Sc₄GeTe₃ [Pm-3m, No. 221] / r²SCAN / B0: 72 GPa
Ag₁₃Cd₃ [Amm2, No. 38] / r²SCAN+D4 / B0: 103 GPa